At the DFT-PBEsol level, the neutral arsenic vacancy (VAs) (next to 1 Al and 3 In) in In<sub>2</sub>AlPAs<sub>2</sub> (space group P3m1, #156) (24-atom simulation cell) (remark: doubtful: the moment doesn't fit the electron count, so bands are partly filled on this k-mesh) shows a net spin magnetization integrated over the cell of 0.510 μ_B and a largest atomic spin magnetic moment of 0.034 μ_B.
According to DFT-PBEsol, a two-dimensional crystal of In<sub>2</sub>GaSe<sub>2</sub>S has an electron affinity χ of 4.28 eV.
At the AM05 level, the neutral oxygen vacancy (VO) (next to 1 Ga and 3 In) in ordered InGa<sub>0.5</sub>Al<sub>0.5</sub>O<sub>3</sub> (space group P-6m2, #187) (30-atom simulation cell) shows a calculated widest band gap in the vicinity of the Fermi level of 0.704 eV and a calculated energy of the lowest unoccupied state relative to the highest occupied state of 0.502 eV.
At the DFT-PBE level, BaPbTi<sub>2</sub>O<sub>6</sub> (space group I4mm, #107) (remark: doubtful: it relaxed to a cell whose proportions differ from the given one's by over 8%) shows a largest normal-mode wavenumber at the simulation cell's Brillouin-zone center of 786.2 1/cm.
At the PET-OMAD-S (machine-learned potential) level, ordered Sn<sub>0.625</sub>Si<sub>0.375</sub> (space group P-43m, #215) shows a bulk modulus B<sub>0</sub> of 51 GPa.
At the DFT-PBEsol level, a (100) slab of ordered Cs<sub>0.5</sub>Rb<sub>0.5</sub>O (space group Imm2, #44) (8.4 Å slab) shows an ionisation energy of 1.96 eV.
At the SevenNet-0 (machine-learned potential) level, a (111) slab of Li<sub>2</sub>O (space group Fm-3m, #225) (10.5 Å slab) shows a surface energy of 0.48 J m⁻².
According to DFT-PBE, a (100) slab of AgCuIn<sub>4</sub> (space group I422, #97) (13.5 Å slab) (remark: doubtful: it includes the strain energy of another functional's geometry) has a surface energy of 0.60 J m⁻².
At the DFT-HSE06 level, the (010) surface of SnGeO4 (space group P21/c) (9.3 Å film) shows a calculated energy gap of 3.39 eV.
At the DFT-PBEsol level, a neutral S vacancy in a sheet of WSSe (36-atom cell) shows a calculated widest band gap in the vicinity of the Fermi level of 1.182 eV and a calculated energy of the lowest unoccupied state relative to the highest occupied state of 1.182 eV.
According to DFT (LDA), a (0001) slab of α-Ti<sub>2</sub>O<sub>3</sub> (9.3 Å slab) (remark: doubtful: it includes the strain energy of another functional's geometry) has a surface energy of 2.09 J m⁻².
At the DFT-r2SCAN level, the (001) surface of rock-salt InN (space group Fm-3m) (11.6 Å film) shows a ⟨d<sub>NN</sub>⟩ of 2.319 Å, a z<sub>max</sub> − z<sub>min</sub> of the slab's atomic positions of 9.310 Å and a minimum interatomic distance of 2.312 Å.